α-cristobalite SiO2(101) slab with single (Q3) silanols at a coverage of 4.9 nm⁻², N atom (in C12H30HfN3; bonded to 2 C and Hf; one of 3 alike) of the adsorbed product of the step O-H* + Hf(NEt2)4 → O-Hf(NEt2)3* + HNEt2, θ = 0.61 nm⁻²
functional: HSE06 ΔSCF on r²SCAN+rVV10 geometries
remark: its lab check passed, but had no case like this; the product may have lower forms
core-level N 1s binding energy (from the vacuum level of the adsorbate-free surface, calibrated to one measured line): 402.80 eV

Si3N4(0001) (β phase, NH2: 6.0 nm⁻², NH: 6.0 nm⁻²), surface N atom (bonded to 2 Si, and to Hf of the adsorbate; 1.4 Å below the adsorbate-free surface's top heavy atom) beside the adsorbed product of the step N-H* + Hf(OMe)4 → N-Hf(OMe)3* + MeOH, θ = 0.67 nm⁻²
functional: HSE06 ΔSCF on r²SCAN+rVV10 geometries
remark: its lab check passed, but had no case like this; the product may have lower forms
core-level N 1s binding energy (from the vacuum level of the adsorbate-free surface, calibrated to one measured line): 399.58 eV
core-level N 1s binding-energy shift (relative to the substrate's own line): -0.86 eV